Calculated properties

cleavage of the Sc–O bond by aqueous HF2⁻ in the Sc(OH)F(H2O)-OSc(OH)2(H2O) cluster model of Sc2O3, explicit solvation by 3 further H2O, 1 mol dm⁻³ etchant, mechanism in which the metal first coordinates the new ligand by r2SCAN-D4/SMD//B3LYP-D4 (remark: this method missed its lab check; in ωB97M-V/SMD it lies below a neighboring minimum, so is no barrier from that side; includes the metal's uptake of water; the metal may hold too few waters; forms with a further bridge, which can be much lower, were left out) -> Gibbs energy of the third transition state relative to the separated reactants (2 H transfers, 25 °C) -119.5 kJ/mol
HF2⁻ attack, with NH4⁺ present, on the B-O bond of the BSG cluster B(OH)F-OSi(OH)3 in water, associative reaction path, 1 M etchant as a preformed complex, 3 added explicit waters by r2SCAN-D4/SMD//B3LYP-D4 (remark: this method missed its lab check; no saddle was found, so a constrained structure stands in for it) -> Gibbs energy of the third transition state relative to the separated reactants (B-O breaks, 25 °C) 20.3 kJ/mol